DFT results

GeF4 (space group I4/mmm) was studied in r²SCAN+rVV10, where its average volume of germanium atoms by Bader partitioning equals 5.6 Å³ and its average volume of fluorine atoms by Bader partitioning equals 12.5 Å³. Ce$_2$Sc$_3$Si$_4$ (space group Pnma) was studied in r²SCAN, where its average volume of cerium atoms by Bader partitioning equals 22.2 Å³, its average volume of scandium atoms by Bader partitioning equals 12.2 Å³ and its average volume of silicon atoms by Bader partitioning equals 27.9 Å³. Pd$_2$Pt$_4$Sb (space group P1) was studied in r²SCAN, where its average volume of palladium atoms by Bader partitioning equals 14.7 Å³, its average volume of platinum atoms by Bader partitioning equals 16.7 Å³ and its average volume of antimony atoms by Bader partitioning equals 15.1 Å³. BiMgPd$_2$ (space group P4/mmm) was studied in r²SCAN, where its average volume of magnesium atoms by Bader partitioning equals 5.8 Å³, its average volume of palladium atoms by Bader partitioning equals 22.7 Å³ and its average volume of bismuth atoms by Bader partitioning equals 22.7 Å³. Within r²SCAN, SrNb5O13 (space group Pbcm) is found to have an average volume of strontium atoms by Bader partitioning of 18.9 Å³, an average volume of niobium atoms by Bader partitioning of 9.3 Å³ and an average volume of oxygen atoms by Bader partitioning of 14.0 Å³. CuGa$_4$Ir$_3$Sr$_2$ (space group P$\bar{4}$m2) was studied in r²SCAN, where its average volume of strontium atoms by Bader partitioning equals 17.4 Å³, its average volume of iridium atoms by Bader partitioning equals 26.2 Å³, its average volume of copper atoms by Bader partitioning equals 15.9 Å³ and its average volume of gallium atoms by Bader partitioning equals 15.1 Å³. Within r²SCAN, PtRu$_4$V$_5$ (space group P4/mmm) is found to have an average volume of vanadium atoms by Bader partitioning of 9.6 Å³, an average volume of ruthenium atoms by Bader partitioning of 17.4 Å³ and an average volume of platinum atoms by Bader partitioning of 20.5 Å³. YPt2Ge2 (space group C2/m) was studied in r²SCAN, where its average volume of yttrium atoms by Bader partitioning equals 15.6 Å³, its average volume of platinum atoms by Bader partitioning equals 22.3 Å³ and its average volume of germanium atoms by Bader partitioning equals 16.5 Å³.